gas-phase reaction [IrCl(CO)2]2 → 2 IrCl(CO)2 by r²SCAN-D4//PBE0-D3(BJ) (remark: not checked against measurements) → dissociation enthalpy at 298 K 218.0 kJ/mol